Simulation summary

Task: estimate the HSE06 on r2SCAN geometries result for an O atom (bonded to 2 In, 1 Ga and 1 Zn; 3.26 Å from the defect) at an O vacancy (charge 0; the missing O was bonded to 3 In and 1 Zn; nearest metals Zn at 1.8 Å, In at 2.1 Å, In at 2.6 Å, In at 2.7 Å and Ga at 3.1 Å) in amorphous phase of In-Ga-Zn-O with 4:2:3 cation stoichiometry (remark: such values missed their lab check; a learned potential made the glass).
Answer: ¹⁷O C_Q -3.02 MHz

Q: What does ωB97M(2)//PBE0-D3(BJ) give for the gas-phase reaction MgCp(NEt2) → MgCp + NEt2 (remark: not checked against measurements)?
A: The bond-breaking enthalpy at 298 K is 288.1 kJ/mol.

Q: What does ωB97M-V//ωB97X-D3(BJ) give for gaseous Mo(CO)4(SMe2)⁺ (cation of: tetracarbonyl(dimethyl sulfide)molybdenum)?
A: The multiplicity of the most stable spin state is 2.

Q: What does rev-vdW-DF2//r2SCAN+rVV10 give for MoO2Cl2 adsorbed on a full inhibitor layer of benzotriazole (bound by benzotriazole + OH* → C6H4N3* + H2O; 2.1 per nm²) on a-SiO₂ (4.1 OH/nm²) (1.45 nm² cell) (remark: not checked against measurements; one patch of a glass that a learned potential made; the slab has a lower form)?
A: The energy change on adsorption of the intact molecule (negative if bound) is -0.93 eV.